- bare (111)-oriented rhodium surface, surface Rh atom (bonded to H and 9 Rh, and to Si of the adsorbate; 0.1 Å above the adsorbate-free surface's top heavy atom; one of 4 alike) beside reacted Si2H6 (split into H2Si2 (on Rh) and 4 × H (on Rh)), coverage 1.01 × 10¹⁴ cm⁻²: r²SCAN on r²SCAN+rVV10 geometries (remark: other products may be lower) ground-state QTAIM charge of Rh -0.31 e, Bader charge on Rh in the core-hole state, including the charge of the hole -0.35 e, full span of initial-state Rh 3d5/2 XPS shifts within the set of like atoms (highest − lowest) 0.11 eV